Simulation summary

compound	symmetry	method	result
Mg4Pd3Ga intermetallic	P4/mmm	r²SCAN	resistivity times mean free path along worst axis 13.7 ×10⁻¹⁶ Ω m²
calcium iridium germanide (Ca2IrGe2)	P4/mbm	r²SCAN	resistivity times mean free path along worst axis 37.2 ×10⁻¹⁶ Ω m²
ScHf2Ni9	P4/mmm	r²SCAN	resistivity times mean free path along worst axis 25.2 ×10⁻¹⁶ Ω m²; spin polarisation of current 0.0 %
Y2MgPd3Al4	P-4m2	r²SCAN	resistivity times mean free path along worst axis 33.0 ×10⁻¹⁶ Ω m²
Y2Mg2Ni15 intermetallic	R-3m	r²SCAN	resistivity times mean free path along worst axis 14.8 ×10⁻¹⁶ Ω m²; spin polarisation of current 43 %
Ag5GeTe6	C2/m	r2SCAN+rVV10	resistivity times mean free path along worst axis 18.4 ×10⁻¹⁶ Ω m²
SrPt5Si2	Immm	r²SCAN	resistivity times mean free path along worst axis 32.9 ×10⁻¹⁶ Ω m²
Ta2RhAl3 intermetallic	P6_3/mmc	r²SCAN	resistivity times mean free path along worst axis 20.4 ×10⁻¹⁶ Ω m²